compound; space group; system; method; remark; result
gaseous RuH(CO); -; name: carbonylhydridoruthenium; ωB97M-V without VV10//ωB97X-D3(BJ); not checked against measurements; mean electronic polarisability at zero frequency 7.74 Å3
SiH4 adsorbate on a clean TiC(100) substrate; -; coverage 0.82 per nm², intact; vdW-DF2; "the same calculation in r2SCAN+rVV10 missed its lab check; at best metastable, as a reacted form is lower in r2SCAN+rVV10"; adsorption energy E_ads (negative = exothermic) -0.04 eV
Ba-doped polar orthorhombic ZrO2 (Pca2₁) with Ba on 3.12% of cation sites and charge-compensating vacancies on 1.56% of O sites; -; clamped to the polar phase's (001) plane at +3% biaxial strain, in its own lowest orientation, one quasi-random Zr31BaO63 cell; HSE06 on r2SCAN+rVV10 geometries; not checked against measurements; total energy relative to the ferroelectric orthorhombic (Pca2_1) film -25.1 meV per formula unit
a-InGaZnO4 cooled at a rate of 270 × 10¹² K/s; -; "Ga atom (bonded to 4 O; 3.54 Å from the defect) at interstitial H (charge -1; as a hydroxyl; nearest metals Ga at 2.2 Å, Ga at 2.3 Å, Ga at 2.6 Å, Zn at 2.7 Å and Ga at 2.8 Å)"; HSE06 on r2SCAN geometries; "such values missed their lab check; a learned potential made the glass; metals trap two of the electrons, and in HSE06 such forms are almost never as stable as charge +1; includes a lasting rearrangement of the glass"; C_Q (e²qQ/h) of ⁷¹Ga 12.0 MHz
a-InGaZnO (In:Ga:Zn = 1:3:2); -; "O atom (bonded to 2 Ga and 1 Zn; to 2 Ga without the defect; 3.32 Å from the defect) at an O vacancy (charge 0; the missing O was bonded to 1 In, 1 Ga and 1 Zn; nearest metals Zn at 1.5 Å, Ga at 1.6 Å, In at 2.5 Å, Ga at 3.1 Å and Ga at 3.1 Å)"; HSE06 on r2SCAN geometries; "such values missed their lab check; a learned potential made the glass"; NQCC C_Q for ¹⁷O 5.12 MHz
Ge; -; Ge_i, net spin 0 μB at charge +2 and 1 μB at charge +1; r2SCAN; "one charge is never the lowest (negative U); one charge would lose its carrier to a band"; "mass-weighted displacement ΔQ between charge states +2 and +1 10.66 amu^½ Å; largest atom displacement on changing charge state, +2/+1 0.92 angstrom"
a-InGaZnO (In:Ga:Zn = 1:1:4); -; "O atom (bonded to 2 In and 2 Zn; 2.88 Å from the defect) at interstitial H (charge +1; as a hydroxyl; nearest metals Zn at 2.3 Å, Zn at 2.4 Å, Zn at 2.4 Å, In at 2.5 Å and Zn at 2.6 Å)"; r2SCAN; "such values missed their lab check; a learned potential made the glass; includes a lasting rearrangement of the glass"; "NQCC C_Q for ¹⁷O 2.87 MHz; quadrupole asymmetry parameter η 0.40"
a-InGaZnO (In:Ga:Zn = 1:1:2); -; Ga atom (bonded to 5 O at 1.83 to 2.25 Å), defect-free, quenched sample 3; r2SCAN; "such values missed their lab check; a learned potential made the glass"; "C_Q (e²qQ/h) of ⁷¹Ga 26.4 MHz; quadrupole asymmetry parameter η 0.05"
gas-phase dissociative ionization e⁻ + GaEtCl → GaCl⁺ + C2H5 + 2 e⁻; -; -; ωB97M-V//ωB97X-D3(BJ); not checked against measurements; thermochemical threshold at 0 K 10.56 eV
gas-phase ion-pair dissociation e⁻ + MoCl2(CO)2 → MoCl(CO)2⁺ + Cl⁻ + e⁻; -; -; r2SCAN-D4//ωB97X-D3(BJ); "not checked against measurements; a ground state's spin is unsure"; thermochemical threshold at 0 K 8.54 eV
surface reaction SiH2F_ads → SiHF_ads + H_ads on NiSi(111), Ni/Si termination; -; -; RPBE//rev-vdW-DF2; not checked against measurements; surface reaction energy ΔE, each adsorbate in its own cell -0.50 eV
MoOF* → MoF* + O* on Mo(110); -; -; RPBE//rev-vdW-DF2; -; forward activation barrier from the adsorbed reactant 0.56 eV
polar dissociation of an isolated GaH(OH2) molecule to GaH⁻ and H2O⁺ by electron impact; -; -; CCSD(T)//ωB97X-D3(BJ); not checked against measurements; thermochemical threshold at 0 K 12.66 eV
W(110) (clean surface); -; "HfI4 adsorbed on a full inhibitor layer of 3-hexyne (bound by hexyne → C6H9* + ½ H2; 3.4 per nm²), less one molecule per cell,, 1.48 nm² cell"; transition-state theory on rev-vdW-DF2//r2SCAN+rVV10; "not checked against measurements; with estimated vibrations"; "kB T² d ln k_des/dT for molecular desorption at 250 °C 0.67 eV; decadic logarithm of the molecular desorption rate constant in s⁻¹ at 150 °C 10.8; decadic logarithm of the molecular desorption rate constant in s⁻¹ at 250 °C 12.3"
cluster of 4 Ru atoms on the clean β-Si3N4(0001) surface; -; lowest flat-lying form; r2SCAN+rVV10; the surface is metastable, as it has a lower form; "min. d(Ru–Ru), intracluster 2.24 angstrom; nearest-neighbour distance to surface N 1.95 angstrom; Q_Bader of the cluster -0.04 e; net Hirshfeld spin moment of the cluster 0.0 μB; cluster adhesion energy referenced to the unrelaxed gas-phase cluster in its supported shape (positive means bound) 13.80 eV"
Sm-doped tetragonal (P42/nmc) HfO2 with Sm on 18.8% of cation sites and compensating vacancies on 4.69% of O sites; -; stress-free, one quasi-random Hf26Sm6O61 cell; r2SCAN+rVV10; "the tetragonal cell is distorted, and is tetragonal only on average; nearer to cubic than to tetragonal"; density (ρ) 9.937 g/cc
GaP; -; Sn_Ga, with the pure elements as reservoirs; HSE06; not checked against measurements; "energy of defect formation with the Fermi level at the gap centre 1.42 eV; favoured charge state with the Fermi energy at the middle of the band gap 1 e; ΔEf(q = +1) with the Fermi energy at the VBM 0.29 eV; ΔEf(q = 0) with the Fermi energy at the VBM 2.46 eV"
gas-phase reaction In(iBu)Cl2 → InCl2 + iBu; -; -; ωB97M-V//PBE0-D3(BJ); not checked against measurements; "bond dissociation enthalpy at 298 K 259.5 kJ/mol; Gibbs free energy of reaction at 298 K and 1 bar 203 kJ/mol; Gibbs free energy of reaction at 500 K and 1 bar 162 kJ/mol; Gibbs free energy of reaction at 700 K and 1 bar 121 kJ/mol"
wurtzite GaN with Sc on 25% of the cation sites; -; stress-free, one quasi-random Ga36Sc12N48 cell; HSE06; this method missed its lab check; calculated band gap Eg (counting any defect levels) 3.62 eV
Si(110) with a monolayer of H (one on each outermost Si atom); -; etch step (*Si)(*SiH)2Si(OH) + H2O2(g) → (*SiH)2Si(OH)2 + *Si(OH) (H2O2 breaking the Si-Si back bond), 1.25 nm² cell; r2SCAN+rVV10; not checked against measurements; energy of the product state with respect to the non-interacting reactants -4.81 eV
GaLa3Br3; Pm-3m; r2SCAN structure; HSE06 + Boltzmann transport with a constant mean free path; "the same calculation in r2SCAN missed its lab check; without dispersion, so weakly bound layers or chains may lie too far apart"; "Hall carrier density at 295 K from the absolute value of the average Hall coefficient 0.762 ×10²² cm⁻³; Hall mobility μH at 295 K per nanometer of mean free path 1.68 cm2/V·s"
hydroxylated monoclinic ZrO2(-111), with 4.5 bridging OH per nm²; -; "reaction [C4H9S]* + MoCl5 → Cl* + [C4H9S]MoCl4 at a full inhibitor layer of butanethiol (bound by BuSH + OH* → C4H9S* + H2O; 3.0 per nm²), less one molecule per cell,, 1.33 nm² cell"; rev-vdW-DF2//r2SCAN+rVV10; not checked against measurements; reaction energy from the separated reactants to the separated products -0.33 eV
w-GaN:Sc with Sc at 25% of cation sites; -; (0001) film at +2% biaxial strain, one quasi-random Ga36Sc12N48 cell, uniform polarization reversal through the layered hexagonal structure; r2SCAN+rVV10; -; "Ps along c (ΔP/2) 111.6 μC/cm²; mean anion displacement between the two polarization states, relative to the cations 1.104 angstrom; effective charge of an anion over its travel -3.09 e"
gas-phase dissociation SiH3(OSiMe3) → SiH3 + OSiMe3; -; -; B2GP-PLYP-D3(BJ)//ωB97X-D3(BJ); not checked against measurements; bond dissociation energy (BDE) at 0 K 5.55 eV
adsorbed AlClI3 on Al-terminated θ-CuAl2(001); -; -; RPBE//rev-vdW-DF2; "the same calculation in rev-vdW-DF2 missed its lab check; an adsorbate has partly split; some starts fell apart, so it may be short-lived"; E_form using solid Al and HCl, HI and H2 gases as references -4.96 eV
AlN(10-10) slab with a single H adsorbed on every top-layer N and a single NH2 on every top-layer Al; -; band of the free N-H stretch of hydrogen-bonded NH2 bonded to Al (one mode per cell) at the reacting site after the step N-H* + HfCl4 → N-HfCl3* + HCl, 0.9 nm² cell; PBEsol; "not checked against measurements; the product may have lower forms"; IIR per cell (E ⊥ surface) 0.3 km/mol
gas-phase reaction AuMe3(PMe3) + NH3 → AuMe2(NH2)(PMe3) + CH4; -; -; PBE0-D3(BJ); -; "magnitude of the imaginary frequency at the transition state 183 cm^-1; RTS(N-H) for bond breaking 1.043 angstrom; RTS(Au-C) for bond breaking 2.799 angstrom; C···H separation in the TS structure for the nascent bond 1.999 angstrom; Au···N separation in the TS structure for the nascent bond 2.233 angstrom"
dissociation of adsorbed C2H6 into 2 adsorbed CH3 on Si-terminated PtSi(011) (lattice parameters b < a < c); -; -; RPBE//rev-vdW-DF2; not checked against measurements; surface reaction energy ΔE, each adsorbate in its own cell -1.52 eV
Mo5Si3; I4/mcm; (100)-oriented surface, outer planes as cut: Si2/Mo2/Mo2/Si2 at depths of 0.0/0.6/1.0/1.6 Å, axes: 9.7 × 9.7 × 4.9 Å; r2SCAN+rVV10//rev-vdW-DF2; not checked against measurements; WF 4.62 eV
Ti5Si3; P63/mcm; vacancy-assisted Li migration, on Ti's site, paired with a vacancy of Ti; r2SCAN; -; "m_Li, lowest-energy state 0.0 μB; defect-induced volume change upon relaxation, lowest-energy state -8.6 Å3; shortest Li-Ti distance in the lowest-energy state 2.56 angstrom; shortest Li-Si distance in the lowest-energy state 2.59 angstrom"
first transition state in the aqueous cleavage of the Si-N bond of Si(NH2)(OH)2-NH2 (a cluster model of silicon nitride) by HF with H3O⁺; -; "3 further explicit waters, etchant at 1 mol/L, its parts already together, associative path; at this point: Si-O forms"; ωB97M-V/SMD//B3LYP-D4; -; "Wiberg bond index of the Si–N bond to the leaving group 0.54; q_IAO(central Si) 1.91 e; intrinsic atomic orbital (IAO) charge of the departing nitrogen -0.79 e; bond order (Wiberg) of the nascent Si–O bond 0.10"
gas-phase ion-pair dissociation e⁻ + ZnH(NiPr2) → Zn(NiPr2)⁺ + H⁻ + e⁻; -; -; r2SCAN-D4//ωB97X-D3(BJ); "not checked against measurements; a ground state's spin is unsure"; thermochemical threshold at 0 K 9.57 eV